First-principles data

| crystal | space group | system | method | magnetic-ion contribution to the states at the poorer edge of the DMFT gap (0 if there is no gap or a wide band sets it) [%] |
|---|---|---|---|---|
| CrNb6O4 | P4/mmm, No. 123 | double counting: following, bands: r2scan, kelvin: 600 | r2SCAN+DMFT at 600 K | 0.00 |
| FeNiSi | Pnma, No. 62 | double counting: fixed, bands: r2scan, kelvin: 600 | r2SCAN+DMFT at 600 K with a fixed double counting | 0.00 |
| MgFe3O4 | P2/m, No. 10 | double counting: following, bands: pbesol, kelvin: 600 | PBEsol+DMFT at 600 K | 0.00 |
| Hf2Ti3N4 | P-3m1, No. 164 | - | r2SCAN+DMFT at 600 K | 0.00 |